Simulation summary

* GaN, V_N-Zn_Ga complex, charge +1, spin 1/2, about Cs symmetry, nucleus: Ga with 3 N at 1.89 Å, 3.51 Å from the atom with the most spin: DD-PBE0 on HSE06 geometries (remark: this charge is never the stable one; the isotropic part lacks core polarization) isotropic ⁶⁹Ga hyperfine coupling a 26.8 MHz, axial ⁶⁹Ga hyperfine coupling b (A∥ = a + 2b) 24.6 MHz